Compound & Symmetry & System & Method & Remark & Result \\
\hline
Co1 Cu1 Si4 & R-3m & neutral Cu vacancy defect, supercell size: 24 atoms & DFT-PBE & - & density of states within about 0.4 eV of the Fermi level 0.316 states/eV per atom \\
Al1 Ga1 Sb2 & C2/m & neutral H in an interstitial position, supercell size: 32 atoms & DFT-r2SCAN & - & density of states within about 0.4 eV of the Fermi level 0.354 states/eV per atom \\
S5 Se1 Ti6 & P-6m2 & - & GFN1-xTB (tight binding) & - & density of states within about 0.4 eV of the Fermi level 2.921 states/eV per atom \\
Co1 Ni1 Si4 & R-3m & neutral Si vacancy defect (10-fold site), supercell size: 24 atoms & DFT (LDA) & - & density of states within about 0.4 eV of the Fermi level 0.303 states/eV per atom \\
B1 In1 P2 & R3m & substitutional S impurity at the P site (4-fold site), 1-in-14 replacement & DFT (LDA) & - & density of states within about 0.4 eV of the Fermi level 0.194 states/eV per atom \\
GeSi9C4 & Cm & - & DFT-PBEsol & doubtful: it relaxed to a cell whose proportions differ from the given one's by over 8% & density of states within about 0.4 eV of the Fermi level 0.146 states/eV per atom \\
B2 Mn2 Ti1 V1 & Fmm2 & - & DFT-PBE & - & density of states within about 0.4 eV of the Fermi level 0.860 states/eV per atom; spin polarisation near the Fermi level 1.89 %; largest spin moment on one atom 0.213 μB \\
Pd3 Ru1 & P63/mmc & - & DFT-PBEsol & - & density of states within about 0.4 eV of the Fermi level 1.479 states/eV per atom; spin polarisation near the Fermi level 0.50 %; largest spin moment on one atom 1.004 μB \\
As1 Ga1 In3 N3 & Pm & substitutional Cd impurity at the In site (next to 3 N), 8.33% Cd doping & WC & doubtful: the cells may differ in a second way, such as a distortion that only some of them made, so their differences needn't come from the stated change & density of states within about 0.4 eV of the Fermi level 0.095 states/eV per atom \\
MoSeTe & P21/m & - & DFT-PBE & - & density of states within about 0.4 eV of the Fermi level 0.350 states/eV per atom \\
Hf1 P1 Ru1 & P31m & substitutional As impurity at the P site (next to 6 Hf and 3 Ru), 1-in-9 replacement & AM05 & - & density of states within about 0.4 eV of the Fermi level 0.501 states/eV per atom \\
A15 Nb3Al & Pm-3n & Zn substituting for Al, 25% Zn & DFT (LDA) & - & density of states within about 0.4 eV of the Fermi level 1.265 states/eV per atom \\
Co1 Pd2 Ru1 Si8 & P2/m & neutral Co antisite on the Pd site (site 1 of 2), supercell size: 24 atoms & DFT-r2SCAN & - & density of states within about 0.4 eV of the Fermi level 0.308 states/eV per atom \\
Ga1 Pb1 Ti6 & P-6m2 & - & DFT-r2SCAN & - & density of states within about 0.4 eV of the Fermi level 1.054 states/eV per atom \\
L12 PtNi3 & Pm-3m & substitutional Zn impurity at the Pt site, 1-in-8 replacement & DFT-PBE & - & density of states within about 0.4 eV of the Fermi level 1.501 states/eV per atom; spin polarisation near the Fermi level -52.50 %; net spin moment of the cell 16.9 μB; largest spin moment on one atom 0.634 μB \\
cubic Laves phase NbCr2 & - & substitutional Mo impurity at the Cr site, 1-in-16 replacement & DFT-PBEsol & doubtful & density of states within about 0.4 eV of the Fermi level 1.027 states/eV per atom \\
B2 Ru5 Ta3 & P4/mbm & substitutional Hf impurity at the Ta site (8-fold site), 1-in-12 replacement & DFT-r2SCAN & - & density of states within about 0.4 eV of the Fermi level 0.181 states/eV per atom \\
Co1 Fe2 Mn1 & P2/m & substitutional Ni impurity at the Fe site, 6.25% Ni doping & DFT-r2SCAN & - & density of states within about 0.4 eV of the Fermi level 0.602 states/eV per atom; spin polarisation near the Fermi level -34.52 %; net spin moment of the cell 81.44 μB; largest spin moment on one atom 3.282 μB \\
C8 Mo1 Si7 & R3m & substitutional N impurity at the C site (site 1 of 8), 12.5% N doping & DFT-PBEsol & - & density of states within about 0.4 eV of the Fermi level 0.192 states/eV per atom \\
NbMo2S3Se3 & P3m1 & - & PBE+D3(BJ) & - & density of states within about 0.4 eV of the Fermi level 0.262 states/eV per atom \\
post-perovskite calcium iridate & - & - & DFT-PBEsol & - & density of states within about 0.4 eV of the Fermi level 0.503 states/eV per atom; spin polarisation near the Fermi level -5.21 %; largest spin moment on one atom 0.176 μB \\
Ca1 Ge2 Mg1 Si2 & R3m & neutral Ge antisite on the Si site (site 1 of 2), supercell size: 24 atoms & DFT-r2SCAN & - & density of states within about 0.4 eV of the Fermi level 0.167 states/eV per atom \\
N1 Ta1 Zr1 & P31m & - & DFT-PBE & - & density of states within about 0.4 eV of the Fermi level 0.455 states/eV per atom \\
hafnium mononitride (HfN) & P63/mmc & at a (0001) biaxial strain of -3% & DFT-PBEsol & - & density of states within about 0.4 eV of the Fermi level 0.255 states/eV per atom \\